Computed values

crystal	space group	case	theory	vacuum work function [eV]
Sr3Rh4	Immm	(010) surface	PBEsol	2.53
cubic VTc2Ge(211) surface	Fm-3m, No. 225	-	r2SCAN+rVV10	4.40
trigonal Nb4Sn2C3(0001) surface	P-3m1, No. 164	-	r2SCAN+rVV10	5.19
rhombohedral Zr9Sn3C8(0001) surface	R-3m, No. 166	-	r2SCAN	5.12
rhombohedral Zr2TaRe3(11-23) surface	R-3m, No. 166	-	r2SCAN	4.16
tetragonal FeRh2Zn(001) surface	P4/mmm, No. 123	-	r2SCAN	4.37
monoclinic LiTiTa3N5(101) surface	C2, No. 5	-	r2SCAN	4.43
hexagonal Zr3Ta2Ga3C(11-20) surface	P63/mcm, No. 193	-	r2SCAN	4.40
orthorhombic WFeIr2(001) surface	Cmcm, No. 63	-	r2SCAN	5.08
orthorhombic NiRh2(110) surface	Immm, No. 71	-	r2SCAN	5.02
tetragonal GeMo2O6(110) surface	P42/mnm, No. 136	-	r2SCAN	5.71
NbCu2Au15In2	C2/m	(10-1) surface	r2SCAN	4.62
trigonal NaCa4Ag2Te6(01-13) surface	P-3m1, No. 164	-	r2SCAN	4.97
cubic BaTaO3(210) surface	Pm-3m, No. 221	-	r2SCAN+rVV10	2.23
tetragonal Ho2Pt(110) surface	I4/mcm, No. 140	-	r2SCAN	3.06
rhombohedral Ni2IrPt(0001) surface	R-3m, No. 166	-	r2SCAN	5.11
orthorhombic TiRhSi(210) surface	Pnma, No. 62	-	r2SCAN	4.64
orthorhombic TiVB3(010) surface	Cmcm, No. 63	-	PBEsol	3.93
orthorhombic RhIrSb(100) surface	Pnma, No. 62	-	r2SCAN	4.55
hexagonal TiInB(0001) surface	P-6m2, No. 187	-	r2SCAN	4.07
tetragonal ThCu2Ge2(116) surface	I4/mmm, No. 139	-	r2SCAN	3.90
triclinic Sc9Ti2Ta2C11(1-14) surface	P-1, No. 2	-	r2SCAN	3.87
orthorhombic Sc7Pd39BeAlSn8(010) surface	Imm2, No. 44	-	r2SCAN	4.68
hexagonal Ti3N(10-10) surface	P63/mmc, No. 194	-	r2SCAN	3.94